monoclinic PdPt3Ag (C2/c); r²SCAN+rVV10; heat of formation 0.00 eV/atom
cubic Pt7Zn (Fm-3m); optB86b-vdW; heat of formation -0.19 eV/atom
Cd2TeSe (P-4m2); PBEsol; harmonic mean of the directional hole effective masses 0.112 m_e; polycrystalline shear modulus in the Voigt-Reuss-Hill approximation 14.42 GPa; Hill-averaged Young's modulus 39.20 GPa; largest normal-mode wavenumber at the simulation cell's Brillouin-zone center 172.5 cm-1; energy relative to the composition-weighted average of CdTe and CdSe in their F-43m forms 14.26 meV atom⁻¹; Poisson's ratio (Hill) 0.359
tetragonal rutile tin(IV) oxide, +3.6% shear, axes [001] and [110]; rev-vdW-DF2; strain energy E_s 4.437 meV atom⁻¹; shear stress τ 3.184 GPa
trigonal Ba3TiSn2O9 (P-3m1); PBEsol; ⟨ε_∞⟩ 5.160; long-wavelength refractive index n_∞ averaged over polarisation directions 2.272; birefringence n_∥ − n_⊥ relative to the optic axis -0.009
orthorhombic Zr2SnGeO8 (Cmmm); evGW0@r²SCAN; calculated band gap E_g 3.72 eV
rhombohedral PtNi (R-3m); GAM; lowest Γ-point phonon frequency excluding acoustic modes (imaginary reported as negative) 130.6 cm-1
cubic VAl3 (vanadium trialuminide) (Pm-3m), under 12 GPa; HISS; lowest Γ-point phonon frequency excluding acoustic modes (imaginary reported as negative) 287.0 cm-1
trigonal Ti3S2Se2Te2 (P3m1); rev-vdW-DF2; density of states N(E) averaged over approximately E_F ± 0.2 eV 0.396 states/eV per atom
Cu3Zn2Al (Cmmm), on the lattice of Au3Zn2Al; HSE03; density of states N(E) averaged over approximately E_F ± 0.2 eV 0.189 states/eV per atom
LiAu (P4/mmm), 3 + 3 superlattice; PBEsol; density of states N(E) averaged over approximately E_F ± 0.4 eV 0.287 states/eV per atom
triclinic PtGe3S4Se2Te2 (P1); PET-OMat-S+D3(BJ) (machine-learned potential); mean atomic volume 21.6 Å³/atom
RuCoNiAl3 (P4mm), -1% biaxial strain in the (110) plane; r²SCAN; density of states N(E) averaged over approximately E_F ± 0.2 eV 0.341 states/eV per atom; strain energy E_s 3.330 meV atom⁻¹; average in-plane stress (tensile positive) -4.503 GPa
monoclinic Cu2HgSiSeS2Te (Cm); HSE06 (remark: without LO-TO splitting); highest optical phonon frequency at Γ 481 cm-1
Zr3Ti2Zn (P4/mmm); LDA (VWN); calculated band gap E_g 0.00 eV
L12 Pt3Cu (Pm-3m); PET-OMat-S (machine-learned potential); mean atomic volume 14.7 Å³/atom
Al2B3P4As (R3m); r²SCAN+SOC; calculated smallest direct gap 1.631 eV
orthorhombic Cl3F (Cmc21); PET-MAD-S 1.6+D3(BJ) (machine-learned potential) (remark: without LO-TO splitting); highest optical phonon frequency at Γ 608 cm-1
orthorhombic Pb2SeTe (Pmm2), [010] axis strained uniaxially by +2.4%; GFN1-xTB (tight binding); mean atomic volume 29.5 Å³/atom
orthorhombic YCuC2 (Amm2); PBEsol; compression modulus 149 GPa
hexagonal ScHf5 (P-62m); HSE06; density of states N(E) averaged over approximately E_F ± 0.2 eV 0.486 states/eV per atom
CaCd2ZnS4 (R3m); HSE06; heat of formation -1.09 eV/atom
rhombohedral NaCu4P3 (R-3m); PBEsol+DMFT; largest paramagnetic-state d-shell local moment at long times 0.006 μ_B; maximum instantaneous local moment of a d shell 0.438 μ_B; quasi-particle mass in units of the bare band mass 1.003
rhombohedral In2CO (R-3m); HSE06; single-crystal elastic constant C33 261.1 GPa; single-crystal elastic constant C44 37.36 GPa; Poisson's ratio (Hill) 0.349; polycrystalline longitudinal elastic wave velocity v_l 5.277 km/s; aggregate shear-wave velocity V_S 2.538 km/s; Debye temperature Θ_D from the average sound velocity 347.3 K